When SmNi2P2 [Fmmm] is calculated with WC, the electronic DOS in a window of about ±0.4 eV centered on the Fermi energy is 1.606 states/eV per atom and the largest atomic spin magnetic moment is 5.418 Bohr magnetons.

We ran PET-OMat-S (machine-learned potential) on PdNi2Ga [P4/mmm] (-0.8% biaxial strain in the (110) plane) (remark: without LO-TO splitting) and found that its highest Γ-point phonon frequency is 260 cm⁻¹.